Formula, Space group, System, Functional, Remark, Net moment [μB per atom]
Mn₂Pt₁₀AsP, I4/mmm, magnetic ordering: ferromagnetic, TPSS, -, 0.65
MnPt₂Co₃, C2/m, -, GGA-PBEsol, -, 1.37
MnMoFe2As4, Pm, -, r²SCAN, -, 1.01
O, P4₁2₁2, -, PBEsol+D3, -, 1.00
MoFe₃B₄, Cm, -, GGA-PBEsol, -, 0.52
Sc₅CoGa₄, P4/mmm, (001) plane strained biaxially by -1%, PBEsol+SOC, -, 0.06
Re3Fe3Ga2, Pmmm, -, r2SCAN-L, -, 0.88
CaCuF6, R-3, -, GGA-PBEsol, -, 0.12
KPrS2, R-3m, -, OFR2, -, 0.50
Ta2FeCu, P4/mmm, on the lattice of Hf2FeCu, GGA-PBEsol, -, 0.25
Co2NiSiO4, Fmm2, -, GGA-PBEsol, doubtful: it relaxed to a cell whose proportions differ from the given one's by over 8%, 0.75
FeCo6Sb, P4/mmm, -, LDA, -, 1.04
YCr₂AlO₆, R3, -, r²SCAN, -, 0.60
V₂GeO₆, C2/m, magnetic ordering: ferromagnetic, WC, -, 0.22
MgFeSn, P4/nmm, parallel spin alignment, r²SCAN, -, 0.82
Fe₂ZnSn₄, R-3m, -, HSE, not the ground state, 0.70
CoNiFe6, Cmmm, -, r²SCAN, -, 2.34
SmScP₂, R-3m, same cell size and shape as LaScP₂, r²SCAN, -, 1.29
CoAg, R-3m, -, LDA, -, 0.80
VNi, Pm-3m, -, rev-vdW-DF2, -, 0.57
TiHf₂VO₈, C222, (100) plane strained biaxially by -1%, r²SCAN, -, 0.08
RuRhCo₄, C2/m, -, r²SCAN, -, 1.64
FePt₄Zn, P4/mmm, -, GGA-PBEsol, -, 0.59
TiNiCo₂, P4/mmm, P = 5 GPa, AM05, -, 0.39